Calculated properties

compound  space group  system  method  remark  result
hydroxylated α-Al2O3(0001) surface bearing 15.3 bridging OH per nm²  -  reaction O-AlMe(OiPr)* + N2O → O-Al(OMe)(OiPr)* + N2 (oxidant's insertion; following O-H* + AlMe2(OiPr) → O-AlMe(OiPr)* + CH4; the grafted Al is bonded to one O and one OH of the surface), computational cell spanning 1.37 nm^2  transition-state theory on HSE06-D3(BJ)//r²SCAN+rVV10  not checked against measurements  base-10 log of the elementary-step rate constant, in s⁻¹, from the adsorbed initial state at 300 °C -4.3; base-10 log of the elementary-step rate constant, in s⁻¹, from the adsorbed initial state at 400 °C -2.0
COH* on Al-terminated Ni2Al3(10-11)  -  -  rev-vdW-DF2  -  net QTAIM charge on the adsorbate -2.26 e; adsorbate-induced work function change, one adsorbate per 1.21 nm² 0.03 eV; highest adsorbate normal-mode frequency (harmonic approximation) 3608 cm^-1
cubic Y2O3  -  complex of a substitutional F impurity at the O site and a substitutional N impurity at the O site, charge -1, spin 1/2, about C1 symmetry, nucleus: Y with 6 O at 2.24 to 2.38 Å, 3.82 Å from the atom with the most spin  r²SCAN on HSE06 geometries  hardly checked against measurements for such a metal; this charge is never the stable one; the orbital term is left out, and may be large; the isotropic part lacks core polarization  isotropic part of the ⁸⁹Y hyperfine tensor -22.0 MHz; ⁸⁹Y dipolar hyperfine coupling constant T (A∥ = A_iso + 2T) -3.01 MHz
Cu on Ga's site with added H near the interface of amorphous HfO2 on amorphous InGaZnO4  -  3.1 Å into the amorphous InGaZnO4 from interface 1  r2SCAN  one site in one model; not checked against measurements  binding energy Eb referenced to an isolated H atom, positive for a bound state, with the defect charge unchanged at 0 4.36 eV; H binding energy with EF at the valence band edge of a-InGaZnO4 (free-atom reference, positive = bound) 4.96 eV; binding energy Eb referenced to an isolated H atom, positive for a bound state, for the Fermi level at the middle of the amorphous InGaZnO4 band gap 4.36 eV; energy released on binding a free H atom, with the Fermi level at the conduction-band minimum of amorphous InGaZnO4 3.95 eV
protolytic ligand substitution of SnCl4(g) with (CH3)2NNH2(g) that produces Sn(CH3N(CH3)NH)Cl3(g) and releases HCl(g)  -  -  ωB97X-D3(BJ)  -  298 K reaction entropy at 1 bar -9.9 J/(mol K); reaction zero-point energy change ΔE_ZPE -14.0 kJ/mol
rutile TiO2  -  substitutional Mo impurity at the Ti site, charge -1, spin 3/2, about D2h symmetry, nucleus: Mo with 6 O at 2.05 to 2.06 Å, part of the defect and with the most spin  PBEsol on HSE06 geometries  not checked against measurements  molybdenum-95 NQCC -1.70 MHz
β-Si3N4(0001) with 6.0 NH2 and 6.0 NH per nm²  -  reaction N-H* + SiMe4 → N-SiMe3* + CH4 (first ligand exchange), 1.50 nm² cell  r²SCAN+rVV10  -  saddle-point distance R(H···C) of the bond formed in the reaction 1.66 angstrom; saddle-point distance R(Si···N) of the bond formed in the reaction 1.88 angstrom; TS bond length of the scissile N-H bond 1.13 angstrom; TS bond length of the scissile Si-C bond 2.42 angstrom; lower bound for the imaginary frequency ν‡ at the saddle point 631 cm^-1
H migration at Ti(0001) (toward the bulk)  -  H at 1.9 at./nm², from its strongest binding site up to 2.15 Å under the surface to its strongest 2.15 to 4.3 Å under it, uncorrected for tunneling  r²SCAN+rVV10 + harmonic transition-state theory on rescaled rev-vdW-DF2 geometries and vibrations  the same calculation in rev-vdW-DF2 missed its lab check; magnetic, but relaxed without spin  common logarithm of the first-order rate constant (s⁻¹) at 200 °C 7.4; common logarithm of the first-order rate constant (s⁻¹) at 300 °C 8.4; common logarithm of the first-order rate constant (s⁻¹) at 400 °C 9.1
monoclinic ZrO2  -  substitutional Sr impurity at the Zr site, N↑ − N↓ equivalent to 1 μB at q = -1 and 0 μB at q = -2  HSE06  one charge is never the lowest (negative U); from an extrapolated curve; such barriers missed their lab check, and real ones can be far lower  Marcus electron-capture barrier, q = -1 1.26 eV
clean TiN(100) surface  -  C atom (bonded to 3 H and C) of intact adsorbed RuCpEt(CO)2, adsorbed at a surface density of 0.86 × 10¹⁴ per cm²  r²SCAN on r²SCAN+rVV10 geometries  the hole is probably overscreened in this small cell  Bader charge of C with the core hole (hole charge included) -1.10 e; screening electrons gained by the adsorbate with the core hole (Bader count, which overstates charge transfer) 0.55
SiH2Cl adsorbed on Ni/Si-terminated NiSi(111) precovered with 1.9 (EtCp) per nm²  -  periodic surface cell of 1.54 square nanometres  optB88-vdW//rev-vdW-DF2  the same calculation in rev-vdW-DF2 missed its lab check on clean surfaces  formation energy (gas-phase references: SiH4, HCl, H2) -1.92 eV
Si(001)-2×1 surface without adsorbates  -  band of the Ge-C stretch of CH3 bonded to Ge (mixed with the twist of GeH2 bonded to C and Si; 2 modes per cell) at the reacting site after the step GeH3CH3(g) → GeH2CH3* + H* (at the two atoms of one dimer (bare Si and bare Si)), slab model with a cell area of 2.4 nm²  r²SCAN+rVV10  the product may have lower forms  ν̃_harm of the band's lowest-wavenumber component 586 cm^-1; harmonic vibrational frequency of the band's highest mode 590 cm^-1
pristine MgO(100)  -  ordered monolayer of the amine C6H7N (R-NH2 → RNH2*, R = phenyl)  optB88-vdW on rev-vdW-DF2 geometries  not checked against measurements; a small difference, which magnifies errors; at one density or more, not every molecule is bonded to the surface  energy change per molecule added on taking the packing density from 3.79 to 4.55 per nm² (negative if energy is released) -0.9 eV
the reaction AlH(CH3)2* → Al(CH3)2* + H* on Al-terminated Al3Ti(110) precovered with 3.6 CH3CH(CH3)O per nm²  -  1.4 nm² cell  RPBE//rev-vdW-DF2  the layer rearranges into a higher form than its reference, and a lower one may exist; the barrier may be too low, as DFT didn't follow the whole path  apparent activation energy relative to the gas-phase reactant 1.50 eV
Rh impurity at the Sigma 3 (111) symmetric tilt boundary about [1-10] in bcc Mo  -  Mo substitutional site, 1.9 Å off the boundary plane, 1 solute/0.69 nm²  r2SCAN  this method missed its lab check  solute segregation energy, referenced to a substitutional site in bulk Mo (negative values favour segregation) -0.61 eV
zinc-blende GaAs  F-43m  complex of a substitutional Mg impurity at the Ga site and a H interstitial, charge 0, Cs symmetry, atom: the defect's H, with 1 As and 1 Mg as neighbours  r2SCAN  the cell may be too small  largest principal self-force constant with all other atoms frozen 18.7 eV/Å²; intermediate principal value of the onsite force-constant tensor Φii (all other atoms clamped) 1.30 eV/Å²; smallest eigenvalue of the on-site force-constant matrix with all other atoms held fixed 0.45 eV/Å²; harmonic zero-point energy difference (H minus D) 57 meV
a Ga dangling bond (backed by three N) with added Cl near the interface of SiO2 on the polar faces of GaN  -  0.6 Å into the GaN from interface 1, the Ga face, (0001), of GaN against SiO2  HSE06  one site in one model; the passivant also bonds to other atoms; this method missed its lab check  14N isotropic hyperfine interaction at the main spin-bearing atom, charge state +1 33.7 MHz
ferroelectric LiTaO3  -  substitutional Au impurity at the Ta site  r²SCAN with HSE06 band edges  spin-orbit coupling matters here, and is left out; less sure for a partly filled d or f shell; the carriers may be the host's own; a charge may not be stable; the host's gap is unsure  (+2/+3) triple donor level above the valence band 0.76 eV; (+2/+3) triple donor level below the conduction band 4.68 eV; (+1/+2) double donor level above the valence band 0.91 eV; (+1/+2) double donor level below the conduction band 4.52 eV
a-InGaZnO (In:Ga:Zn = 3:2:1)  -  O atom (neighbours Ga at 1.88 Å (which has 4 O), Ga at 2.01 Å (5 O), In at 2.13 Å (5 O), In at 2.45 Å (5 O); 3.39 Å from the defect) at an O vacancy (charge 0; the missing O was bonded to 1 In, 1 Ga and 2 Zn; nearest metals In at 1.7 Å, Zn at 1.9 Å, Zn at 2.2 Å, Ga at 2.6 Å and In at 3.6 Å), 1 eV smearing, energy calibration from the experimental ZnO peak position  r²SCAN with a full core hole  such values missed their lab check; a learned potential made the glass; includes a lasting rearrangement of the glass  E_onset (O K-edge, σ = 0.25 Mb) 532.50 eV; absorption-weighted mean photon energy ⟨E⟩ at the O K edge from 528 to 548 eV 538.41 eV; energy position of peak 1 of 3 in the O K-edge X-ray absorption near-edge structure 534.1 eV; energy of the 2nd of 3 peaks in the O K-edge XANES 537.8 eV; O K-edge absorption peak energy (3rd of 3 peaks) 546.8 eV
rhombohedral BaTiO3  R3m  substitutional Mg impurity at the Ba site  r2SCAN  this charge state isn't settled  dNN(Mg–O) at q = +3 2.13 angstrom; Δr(Mg) from the lattice site, q = +3 0.82 angstrom
wurtzite AlN  P63mc  complex of a substitutional Mg impurity at the Al site and a substitutional O impurity at the N site, charge +1, spin 1/2, about Cs symmetry, nucleus: Al with 4 N at 1.89 Å, 2.89 Å from the atom with the most spin  HSE06  -  e²qQ/h of ²⁷Al 0.94 MHz; asymmetry parameter η 0.53; N↑ − N↓ in the atom's Voronoi cell -0.005 electrons; integrated s spin density inside the atomic PAW sphere 0.001 electrons; l = 1 component of the spin population in the atom's PAW sphere -0.001 electrons; Nd↑ − Nd↓ in the atom's PAW sphere -0.001 electrons
B4 ZnO  -  complex of a substitutional Cu impurity at the Zn site and a substitutional Mg impurity at the Zn site, charge +1, spin 1, about C1 symmetry, nucleus: Mg with 4 O at 1.95 to 1.97 Å, part of the defect, 3.29 Å from the atom with the most spin  DD-PBE0 on HSE06 geometries  -  ²⁵Mg nuclear quadrupole coupling constant 2.91 MHz; N↑ − N↓ in the atom's Voronoi cell -0.001 electrons
reaction AlI3* + CuI* → AlI4* + Cu* on Al/Cu-terminated θ-CuAl2(101)  -  -  optB88-vdW//rev-vdW-DF2  this method puts whole depositions too far uphill  ΔE_rxn (species adsorbed separately) 0.75 eV
the reactant complex of the gas-phase abstraction AlH(CH3)2 + Br → AlH(CH2)(CH3) + HBr  -  doublet  PW6B95-D3(BJ)//ωB97X-D3(BJ)  not checked against measurements  enthalpy minus the summed enthalpies of the isolated reactants, all at 298 K -131.4 kJ/mol
pristine monoclinic HfO2(-111)  -  one impact of a neutral 50 eV Ar atom, at 30° polar incidence onto a 0 K slab, trajectory passing 0.55 Å from Hf 1.2 Å below the top and 1.68 Å from O 0.6 Å below the top, evaluated at the projectile's force maximum  RPBE on r²SCAN geometries  not checked against measurements; one trajectory, not a mean  potential energy relative to the slab at rest and the projectile at infinity 37.85 eV
pristine Cu(100)  -  ordered monolayer of the alcohol C18H38O (R-OH → RO* + ½ H2, R = octadecyl), molecules packed at 4.51 per nm², 2 to a cell  r²SCAN+rVV10 on rev-vdW-DF2 geometries  not checked against measurements  reaction energy per molecule relative to the uncoated surface and gas-phase molecules (negative = favorable) -2.09 eV; work function of the bare surface 4.65 eV
N dangling bond (backed by two Ga and one Al) with Se in place of the N near the interface of Al2O3 on Al0.25Ga0.75N(0001)  -  interface 2 (Al2O3 on N-polar Al0.25Ga0.75N(000-1)), 1.3 Å into the Al0.25Ga0.75N  HSE06  one site in one model; shallow levels aren't counted  stable charge state across the Al0.25Ga0.75N band gap 0.00 e
HfZrO4  Pc  substitutional N impurity at the O site, O site, CN = 2 Hf + 1 Zr, ⟨d⟩ = 2.11 Å, M = 1 μB (q = 0) and 0 μB (q = -1), metastable geometry for q = -1  HISS  one charge is never the lowest (negative U)  ΔQ (0/-1) 2.87 amu^½ Å; largest atomic displacement between the 0 and -1 charge states 0.14 angstrom
polar orthorhombic (Pca21) HfO2 with Sr on 6.25% of the cation sites and compensating vacancies on 3.12% of the O sites, with the dopants filling adjacent cation planes in turn, normal to the polar phase's c axis  -  stress-free, Hf30Sr2O62 cell, uniform polarization reversal with oxygen crossing the cation planes, through Pbcm  LDA  the same calculation in r2SCAN+rVV10 missed its lab check; real films switch at far lower fields  intrinsic coercive field for forward switching, from the steepest slope of the energy path 20.2 MV/cm; intrinsic coercive field for backward switching, from the steepest slope of the energy path 21.1 MV/cm
reaction Hf(N(CH3)2)3(Cp)* → Hf(CH3NCH2)(N(CH3)2)2(Cp)* + H* on Si-terminated HfSi(210) (axes b < c < a)  -  -  rev-vdW-DF2  this method missed its lab check; DFT didn't follow the whole path  intrinsic activation energy of the surface step, from the adsorbed reactant 0.81 eV; apparent activation energy relative to the gas-phase reactant -0.80 eV
thermal ALD of NiAl on Al-terminated NiAl(100) from Ni(CH2CHCH2)Cp, then Al(C2H5)3  -  doses: 10 Pa for 2 s then 100 Pa for 10 s, with 5 s purges  a mean-field microkinetic model on r²SCAN+rVV10//rev-vdW-DF2 (worse than guessing on published processes)  this model missed its lab check; growth from the precursor alone may be false; the precursor already loosens a ligand as it lands; the model has no sink for the precursor's carbon, so any that stays limits growth; no growth of NiAl, with solid C favoured; that may be false, as this functional puts deposition too far uphill; the co-reactant alone keeps depositing its own metal  net Al GPC at 100 °C 0.00 atoms/nm²; net Ni GPC at 100 °C 0.00 atoms/nm²
isolated W atom dissolved in borosilicate glass (B/Si = 4/15)  -  charge state 0, ground-state site in each structural model, averaged over models  HSE06 on r²SCAN geometries  not checked against measurements; the glass is a bond-switching model  solution energy (atomic W reference) -2.03 eV